Simulation summary

## a-InGaZnO4 (low density, 4.75 g/cc), Zn atom (with a share of the trapped electrons; neighbours O at 1.96, 1.98 and 2.12 Å; nearest metal In at 2.58 Å; 1.74 Å from the defect) at an O vacancy (charge 0; the missing O was bonded to 1 In, 1 Ga and 1 Zn; nearest metals In at 1.5 Å, Zn at 1.7 Å, Ga at 2.7 Å, Zn at 2.9 Å and Zn at 3.5 Å)
DFT (r2SCAN) results
remark: a learned potential made the glass; includes a lasting rearrangement of the glass
s-electron gain inside the atomic sphere vs. the same atom with no defect: 0.06

## α-cristobalite SiO2(101) with 4.9 single silanols per nm², reaction O-SiH(NMe2)2* + NH2 → O-Si(NMe2)2* + NH3 (hydrogen abstraction by a radical; following O-H* + SiH(NMe2)3 → O-SiH(NMe2)2* + HNMe2; the grafted Si is bonded to one O of the surface), 1.63 nm² cell
RPBE//r2SCAN+rVV10 results
remark: not checked against measurements; no other adsorption site was searched
E_ads before reaction (negative = bound): -0.21 eV

## Mo(CO)2(NO)/Mo(111)
rev-vdW-DF2 results
remark: this method missed its lab check
formation energy with Mo(s), CH4(g), H2O(g), NH3(g) and H2(g) as reference species: 2.50 eV